indium niobium chloride (In$_2$Nb$_3$Cl$_9$) (C2/m) by hybrid DFT (HSE06) -> calculated band gap E$_g$ 1.4 eV
CsTlZnF6 (Imma) by hybrid DFT (HSE06) -> calculated band gap E$_g$ 3.7 eV
La3CS2 (Fddd) by hybrid DFT (HSE06) -> calculated band gap E$_g$ 0.0 eV
intermetallic Ce$_7$Rh$_3$ (P6$_3$mc) by DFT (r2SCAN) -> calculated band gap E$_g$ 0.0 eV; vs measured: band gap = 0 eV (Th7Fe3 type, a metal, no gap)
intermetallic FeNiIr$_2$ (I4/mmm) by hybrid DFT (HSE06) -> calculated band gap E$_g$ 0.0 eV
Gd4UN5 (I4/m) by hybrid DFT (HSE06) -> calculated band gap E$_g$ 0.0 eV
K2AgNiCl6 (I4/m) by hybrid DFT (HSE06) -> calculated band gap E$_g$ 0.7 eV
potassium lithium gallium fluoride (K$_3$Li$_2$GaF$_9$) (P-3m1) by DFT (r2SCAN) -> calculated band gap E$_g$ 0.0 eV
lanthanum iridium palladium phosphide (LaIrPdP$_2$) (P4/nmm) by hybrid DFT (HSE06) -> calculated band gap E$_g$ 0.0 eV
Cs2CdBr2Cl2 (I4/mmm) by hybrid DFT (HSE06) -> calculated band gap E$_g$ 4.1 eV
Cs2SrGeCl6 (Fm-3m) by hybrid DFT (HSE06) -> calculated band gap E$_g$ 4.7 eV
lanthanum nickel silicide (LaNiSi$_3$) (I4mm) by DFT (r2SCAN) -> calculated band gap E$_g$ 0.0 eV